{"formula": "Ga4TlAsP4", "sg": "R3m, No. 160", "xc": "r2SCAN+rVV10", "computed band gap [eV]": 0.25}
{"formula": "rubidium tetrafluoroborate", "sg": "P4/n, No. 85", "xc": "r²SCAN", "density [g/cm³]": 3.32, "energy above competing phases [meV/atom]": 17, "cohesive energy [eV/atom]": 4.98}
{"formula": "potassium platinum sulfide K2Pt3S4", "sg": "Fmmm, No. 69", "xc": "r²SCAN", "energy of formation [eV per atom]": -0.83}
{"formula": "Hg4AgO4F", "sg": "C2/c, No. 15", "xc": "r2SCAN+rVV10", "energy above competing phases [meV/atom]": 14}
{"formula": "Ca5IrZn4", "sg": "P-1", "xc": "r²SCAN", "net moment [μB per atom]": 0.00}
{"formula": "copper manganese oxide Cu4Mn7O16", "sg": "C222_1, No. 20", "xc": "r²SCAN", "remark": "the magnetic order is undecided", "net moment [μB per atom]": 0.78}
{"formula": "OsGe", "sg": "P213", "case": "no spin", "xc": "r²SCAN", "density [g/cm³]": 14.80, "cohesive energy [eV/atom]": 5.88}
{"formula": "VMoO4F3", "sg": "Cmc21", "xc": "r2SCAN+rVV10", "energy of formation [eV per atom]": -2.51}
{"formula": "U-Pt-In compound UPt4In", "sg": "F-43m, No. 216", "xc": "PBE", "volume [Å³ per atom]": 18.6}
{"formula": "cristobalite-type boron phosphate", "xc": "diffusion Monte Carlo on cohesion (with LDA's fixed nodes)", "cohesive energy by diffusion Monte Carlo [eV per atom]": 5.97}
{"formula": "cesium sodium phosphide CsNaP3", "sg": "Fmmm, No. 69", "xc": "HSEsol", "energy of formation [eV per atom]": -0.44}
{"formula": "CsBSe3", "sg": "Cc, No. 9", "xc": "r2SCAN+rVV10", "bulk modulus [GPa]": 19}
{"formula": "LiC3I", "sg": "P-3", "xc": "r2SCAN+rVV10", "volume [Å³ per atom]": 16.9}
{"formula": "rubidium gold phosphide Rb2AuP", "sg": "Cmcm, No. 63", "xc": "PBE", "volume [Å³ per atom]": 32.7}
{"formula": "K13Fe4O17", "sg": "P-1", "xc": "r2SCAN+U", "density [g/cm³]": 2.78, "energy above competing phases [meV/atom]": 66}
{"formula": "Zr-Co-Ru-Al compound ZrCoRuAl", "sg": "I-4m2, No. 119", "xc": "r²SCAN", "net moment [μB per atom]": 0.00}